First-principles data

(001) intermetallic LaRhIn2 surface [Cmcm], 7.9 Å film by r2SCAN+SOC -> vacuum work function 3.89 eV
B4P2AsSb [R3m], (11-20) surface, 5.1 Å film by PBEsol -> vacuum work function 5.46 eV
Ta2AlO6 [P42/mnm], (001) surface, 4.5 Å film by PBEsol (remark: doubtful: a missing or small moment may come from starting with too little spin, or none) -> vacuum work function 4.36 eV
YIn6 [P4/nbm], (101) surface, 7.7 Å film by TASK -> vacuum work function 3.99 eV
Y2ZrIr3 [P63/mmc], (10-10) surface, 14.6 Å film by HSE06 -> vacuum work function 3.41 eV
PtS2 (platinum disulfide), Fe_Pt in a sheet, 25% Fe by LAK -> vacuum work function 5.96 eV
InNbO3, neutral In-on-Nb antisite in a sheet, 30-atom cell by PBEsol (remark: doubtful) -> vacuum work function 5.10 eV
yttrium scandium oxide YScO2 [R-3m], (11-20) surface plane, 10.6 Å film by HSE06 -> vacuum work function 2.35 eV